{"compound": "NiAs-type PtSb", "space_group": "P6₃/mmc", "method": "PBEsol with spin–orbit coupling", "phonon energy at 50% accumulation of the 77 K electrical resistivity [meV]": 6.9}
{"compound": "Pb2TeO5", "space_group": "C2/c", "method": "r2SCAN", "rms atomic displacement of lead per Cartesian direction at 0 K [Å]": 0.036, "rms atomic displacement of tellurium per Cartesian direction at 0 K [Å]": 0.030, "rms atomic displacement of oxygen per Cartesian direction at 0 K [Å]": 0.061}